{"compound": "amorphous SiO2 with 4.1 F per nm²", "system": "etch step (*O)SiF3 + Cl(g) → *O• + SiClF3(g) (Cl• breaking the last Si-O back bond, from the Si side; once the site has reacted with 2 HF), at a site where one Si atom starts bonded to F at 1.56, F at 1.57, F at 1.57, O at 1.60 Å, 1.45 nm² cell", "method": "r2SCAN+rVV10", "remark": "one patch of a glass that a learned potential made; one site of one small amorphous model; the surface is metastable, as it has a lower form", "interatomic Si-Cl distance in the activated complex (bond made by the reaction) [Å]": 2.06, "Si-O separation at the saddle point (bond broken in the reaction) [Å]": 2.07, "lower bound on the imaginary frequency of the transition state [cm^-1]": 163}
{"compound": "dimerized Si(100)-(2×1) with one terminal Si-Cl bond per dimer atom", "system": "etch step (*Si)2(*SiCl)SiCl + Cl2(g) → (*Si)2SiCl2 + *SiCl2 (Cl2 breaking the Si-Si dimer bond; biaxially strained by +2%), A_cell = 1.23 nm²", "method": "r2SCAN+rVV10", "remark": "a state is metallic, and so sensitive to the k-mesh; its electronic state is in doubt", "Si-Cl distance at the TS (shorter of the two bonds formed) [Å]": 2.35, "Si···Cl distance in the TS, longer of the two bonds that form [Å]": 3.65, "TS bond distance of the Cl–Cl bond cleaved in the reaction [Å]": 2.42, "TS bond distance of the Si–Si bond cleaved in the reaction [Å]": 2.57, "lower bound on the imaginary frequency of the transition state [cm^-1]": 202}
{"compound": "clean Cu(111)", "system": "reaction SiCl4 → SiCl3* + Cl* (dissociative adsorption), in-plane supercell area 0.88 nm²", "method": "r2SCAN+rVV10", "TS bond length of the Si–Cl bond that is cleaved [Å]": 2.12, "lower bound on the imaginary frequency of the transition state [cm^-1]": 149}